Crystal & Case & Functional & Remark & Standard reduction potential E° versus the standard hydrogen electrode [V] \\
\hline
aqueous half-reaction [VOF2(HF)(H2O)2]⁺ + e⁻ ⇌ [VF3(OH)(H2O)2] & - & PBE0-D3(BJ)/SMD//B3LYP-D4 with no outer waters and a literature proton hydration energy & the same calculation in ωB97M-V/SMD missed its lab check; the method's mean absolute error on like measurements is 0.38 V & 1.90 \\
aqueous half-reaction [Cu(C3H4N2)(H2O)4]²⁺ + e⁻ ⇌ [Cu(C3H4N2)(H2O)2]⁺ + 2 H2O & ligand, in any protonation state: imidazole & r2SCAN-D4/SMD//B3LYP-D4 with no outer waters and a literature proton hydration energy & the same calculation in ωB97M-V/SMD missed its lab check; the method's mean absolute error on like measurements is 0.26 V & 0.48 \\
aqueous half-reaction [Cu(C3H2O4)(H2O)3] + e⁻ ⇌ [Cu(C3H2O4)(H2O)2]⁻ + H2O & ligand, in any protonation state: malonate & ωB97M-V/SMD//B3LYP-D4 with no outer waters and a literature proton hydration energy & this method missed its lab check; the method's mean absolute error on like measurements is 0.49 V & 0.07 \\
aqueous half-reaction [Ru(OH)3(H2O)3] + H⁺ + e⁻ ⇌ [Ru(OH)2(H2O)4] & - & ωB97M-V/C-PCM//B3LYP-D4 with no outer waters & the same calculation in ωB97M-V/SMD missed its lab check & -0.16 \\
aqueous half-reaction [CuO(H2O)4]⁺ + H2O + H⁺ + e⁻ ⇌ [Cu(OH)(H2O)5]⁺ & - & ωB97M-V/SMD//B3LYP-D4 with no outer waters & this method missed its lab check; the method's mean absolute error on like measurements is 0.49 V & 2.40 \\
the aqueous half-reaction [VF(H2O)5]²⁺ + e⁻ ⇌ [VF(H2O)5]⁺ & - & ωB97M-V/C-PCM//B3LYP-D4 with no outer waters and a literature proton hydration energy & the same calculation in ωB97M-V/SMD missed its lab check & 0.38 \\
the aqueous half-reaction [CoCl4(H2O)2]⁻ + e⁻ ⇌ [CoCl4]²⁻ + 2 H2O & - & PBE0-D3(BJ)/SMD//B3LYP-D4 with no outer waters and a literature proton hydration energy & the same calculation in ωB97M-V/SMD missed its lab check; the method's mean absolute error on like measurements is 0.38 V; a closed shell was kept, though an open one is lower; a structure keeps a stray imaginary mode & 2.31 \\
aqueous half-reaction [MoF(OH)4(H2O)]⁻ + H⁺ + e⁻ ⇌ [MoF(OH)3(H2O)2]⁻ & - & PBE0-D3(BJ)/SMD//B3LYP-D4 with 12 explicit outer waters & the method's mean absolute error on like measurements is 0.19 V & -0.04 \\
the aqueous half-reaction [Sn(OH)4(H2O)2] + 2 H⁺ + 2 e⁻ ⇌ [Sn(OH)2(H2O)] + 3 H2O & - & r2SCAN-D4/SMD//B3LYP-D4 with no outer waters & the same calculation in ωB97M-V/SMD missed its lab check; the method's mean absolute error on like measurements is 0.26 V & 0.21 \\
aqueous half-reaction [Fe(OH)(H2O)5]²⁺ + e⁻ ⇌ [Fe(OH)(H2O)5]⁺ & - & r2SCAN-D4/SMD//B3LYP-D4 with no outer waters and a literature proton hydration energy & the same calculation in ωB97M-V/SMD missed its lab check; the method's mean absolute error on like measurements is 0.26 V & 0.27 \\
aqueous half-reaction [MoO(H2O)5]²⁺ + H⁺ + e⁻ ⇌ [Mo(OH)(H2O)5]²⁺ & - & r2SCAN-D4/SMD//B3LYP-D4 with 12 explicit outer waters & the method's mean absolute error on like measurements is 0.30 V; a structure keeps a stray imaginary mode & 0.29 \\
aqueous half-reaction [AsO2(OH)2]⁻ + 2 H⁺ + 2 e⁻ ⇌ [AsO(OH)2]⁻ + H2O & - & ωB97M-V/SMD//B3LYP-D4 with 12 explicit outer waters plus a DLPNO-CCSD(T) correction found without them & the method's mean absolute error on like measurements is 0.09 V & 0.30 \\
the aqueous half-reaction [Fe(OH)3(H2O)3] + e⁻ ⇌ [Fe(OH)3(H2O)]⁻ + 2 H2O & - & ωB97M-V/C-PCM//B3LYP-D4 with no outer waters and a literature proton hydration energy & the same calculation in ωB97M-V/SMD missed its lab check & -0.03 \\
aqueous half-reaction [RuO3(OH)(H2O)] + e⁻ ⇌ [RuO3(OH)(H2O)]⁻ & - & ωB97M-V/SMD//B3LYP-D4 with 12 explicit outer waters & the method's mean absolute error on like measurements is 0.19 V; spin-contaminated & 1.55 \\
aqueous half-reaction [TeO2(OH)4]²⁻ + 2 H⁺ + 2 e⁻ ⇌ [TeO2(OH)2]²⁻ + 2 H2O & - & ωB97M-V/SMD//B3LYP-D4 with 12 explicit outer waters & the method's mean absolute error on like measurements is 0.19 V & 0.89 \\
the aqueous half-reaction [MoOF3(OH)(H2O)]⁻ + e⁻ ⇌ [MoF3(OH)3]²⁻ & - & ωB97M-V/C-PCM//B3LYP-D4 with no outer waters and a literature proton hydration energy & the same calculation in ωB97M-V/SMD missed its lab check; a species may have a lower form & -1.05 \\